Simulation summary

formula & space group & method & computed band gap with spin-orbit coupling [eV] \\
\hline
Pd$_8$Ga$_2$Sn & Immm & r2SCAN & 0.00 \\
AsTeO$_5$ & C2/c & r2SCAN & 0.00 \\
Mn3CrTe8 & R-3m & r2SCAN+rVV10 & 0.00 \\
PbZr$_2$O$_2$ & I4/mmm & HSE06 & 0.00 \\
PuPt2GeH & Cmcm & r2SCAN & 0.00 \\
HfZr$_5$P$_6$ & C2/m & r2SCAN & 0.00 \\
Ag$_6$In$_2$Sn & P$\bar{1}$ & r2SCAN & 0.00 \\
Ti3NiBi & P21/m & r2SCAN & 0.00 \\
Sc4Ni3Ir & Pmmm & r2SCAN & 0.00 \\
LaPtAlSi$_2$ & I4mm & r2SCAN & 0.00 \\
RuTa$_3$S$_6$ & P6$_3$22 & HSE06 & 0.00 \\
V6IrAs & Pm-3 & r2SCAN & 0.00 \\
Pd5Sn7 & C2 & r2SCAN & 0.00 \\
Pd$_2$AuGa$_4$ & C2/m & r2SCAN & 0.00 \\
Ba$_2$CaTe$_2$ & P4/mbm & HSE06 & 0.00 \\
K$_2$SnAsO & P2$_1$/m & HSE06 & 0.00 \\
La$_2$BiN & P4/nmm & HSE06 & 0.00 \\
Sr$_2$Zn$_5$Sn$_3$ & P4mm & r2SCAN & 0.00 \\
LaAuSi$_2$ & Cmcm & r2SCAN & 0.00 \\
Au$_3$Zn [R1] & - & r2SCAN & 0.00 \\
CaPd$_4$Pt$_2$ & I4/mmm & r2SCAN & 0.00 \\
Y$_2$Sc$_2$Sn$_2$C & I4/mmm & r2SCAN & 0.00 \\
Tl$_2$Sn$_2$Se$_3$ & C2/m & r2SCAN+rVV10 & 0.00 \\
Ca$_3$PtAg$_2$ & Cmmm & r2SCAN & 0.00 \\